First-principles data

| Crystal | Symmetry | System | Method | Remark | Mean distance to the nearest neighbour [Å] | Distance between the film's outermost nuclei [Å] | Shortest distance between two atoms [Å] |
|---|---|---|---|---|---|---|---|
| NbMn4P2 | P42/mnm | (100) surface, 13.4 Å film | GGA-PBEsol | doubtful | 2.299 | 12.80 | 2.175 |